Within PBEsol+DMFT, the Co-Cu-Al compound Co$_5$CuAl$_4$ (space group P4/mmm, tetragonal) (pressurized to 10 GPa) is found to have a largest lasting moment of a d shell in the paramagnet of 0.312 μB, a largest instantaneous moment of a d shell of 1.387 μB and a mass enhancement of the quasiparticles of 1.517. In the lab, unstrained NbO2 (I41/a) shows a band gap of 0.88 eV. alpha-NbO2 (space group I41/a) (+1% biaxial strain in the (001) plane, other dimensions held) was studied in DFT-HSE06, where its calculated band gap equals 1.44 eV. the Fe-Co-Pd-Ni compound Fe$_2$Co$_3$PdNi$_2$ (space group Cmmm, orthorhombic) was studied in MS0 (remark: doubtful: it includes the strain energy of another functional's geometry), where its energy of formation equals -0.13 eV/atom. Within HSE06+BSE, Ca$_4$ZnO$_5$ (calcium zinc oxide) (space group I4, tetragonal) (+0.5% (001) biaxial strain) is found to have a refractive index at 589 nm with excitons of 2.056. Within PET-OMat-S (machine-learned potential), TiNbMo3Al3 (space group Pmm2) is found to have a shear modulus (Hill average) of 64.34 GPa, a Young's modulus (Hill average) of 170.3 GPa, a Poisson's ratio (Hill average) of 0.324, a longitudinal speed of sound in a polycrystal of 6.096 km/s, a transverse speed of sound in a polycrystal of 3.114 km/s and an elastic Debye temperature of 412.7 K. the Sc-Ni-In compound Sc$_4$NiIn$_3$ (space group P4/mmm, tetragonal) (opposite spins on successive (110) layers) was studied in SOGGA11, where its density of states within about 0.4 eV of the Fermi level equals 0.798 states/eV per atom, its largest spin moment on one atom equals 0.000 μB and its energy relative to the ferromagnetic start equals 33.37 meV per Ni atom. C$_6$H$_8$As$_2$ (space group P2$_1$/c, monoclinic) (pressurized to 4 GPa) was studied in r2SCAN+D3(BJ), where its mean electron mass equals 0.41 m_e. elpasolite-type Cs$_2$KAgF$_6$ was studied in SevenNet-0 (machine-learned potential), where its energy of formation equals -2.12 eV/atom. Ba2AsH (space group P4/nmm) was studied in vdW-DF3-opt2, where its hole mass (harmonic mean over directions) equals 0.367 m_e, its shear modulus (Hill average) equals 19.04 GPa, its Young's modulus (Hill average) equals 48.59 GPa, its elastic constant C11 equals 59.12 GPa and its elastic constant C12 equals 28.26 GPa. Within DFT-r2SCAN, VCo2Si3 (space group R3m) (+1% uniaxial strain along [0001]) is found to have a volume of 12.9 Å³/atom. Within PBEsol+DMFT, HfMo$_2$C$_2$ (hafnium molybdenum carbide) (space group R$\bar{3}$m, rhombohedral) is found to have a largest lasting moment of a d shell in the paramagnet of 0.126 μB, a largest instantaneous moment of a d shell of 1.750 μB and a mass enhancement of the quasiparticles of 1.099. Ta$_4$MoTe$_{10}$ (tantalum molybdenum telluride) (space group R3m, rhombohedral) was studied in rev-vdW-DF2 (remark: doubtful: it includes the strain energy of another functional's geometry), where its energy of formation equals -0.25 eV/atom. ordered Hf$_{0.5}$Ti$_{0.5}$PtS$_4$ (space group P2/m, monoclinic) was studied in HSE06+D3(BJ) (remark: doubtful: it includes the strain energy of another functional's geometry), where its energy of formation equals -1.02 eV/atom. Within r2SCAN-L, Co$_2$Al$_2$Ge (cobalt aluminum germanide) (space group P$\bar{3}$m1, trigonal) is found to have a density of states within about 0.2 eV of the Fermi level of 0.638 states/eV per atom. the Ba-Sc-Ga compound BaSc$_4$Ga$_5$ (space group P4/mmm, tetragonal) was studied in DFT-HSE06 (remark: doubtful), where its density of states within about 0.2 eV of the Fermi level equals 0.377 states/eV per atom. Within DFT-r2SCAN, LaAgSb (lanthanum silver antimonide) (space group P6$_3$/mmc, hexagonal) is found to have a volume of 27.4 Å³/atom.